When an isolated slab with 2 metal-atom layers built from bulk P21/c Hf0.5Zr0.5O2 in the (-111) orientation (alternating Hf/Zr layers, 4 substitution(s) of 2 F for one O per 44 Å² cell on each side) is calculated with one-shot HSE06 on r2SCAN+rVV10 orbitals and geometries (remark: this method missed its lab check; it may have no barrier to the lower form; only metastable; the k-mesh can miss a band edge), the E_vac − E_VBM(bulk) on the side with the higher vacuum level is 10.95 eV and the ionisation potential from the bulk valence band maximum at the lower-vacuum-level face is 10.41 eV. We ran one-shot HSE06 on r2SCAN+rVV10 orbitals and geometries on an antipolar Pbca ZrO2 (010) slab in vacuum (6 cation layers) (indexing cell: 10.1 × 5.3 × 5.1 Å, in-plane lattice: relaxed, reference area: as cut, surfaces: bare) (remark: not checked against measurements; the k-mesh can miss a band edge) and found that its ionization energy averaged over both surfaces is 8.89 eV, its electron affinity E_vac − EC (avg. of both sides) is 4.04 eV and its calculated bandgap energy (counting any surface states) is 4.9 eV. We ran one-shot HSE06 on r2SCAN+rVV10 orbitals and geometries on a free-standing HfO2 slab (parent phase: polar orthorhombic Pca21, orientation: (101), cation layers: 8) (polar axis [001], F-substituted surfaces, 3 O per 36 Å² on each face exchanged for 2 F apiece) (remark: not checked against measurements; it may have no barrier to the lower form; only metastable; the k-mesh can miss a band edge) and found that its ionisation potential at the positive polar surface is 9.42 eV, its ionization energy (IE) at the face with negative polarization charge is 11.00 eV, its electron affinity χ of the positively poled surface is 3.92 eV, its χ (P⁻ surface) is 5.51 eV and its calculated bandgap energy (counting any surface states) is 5.5 eV.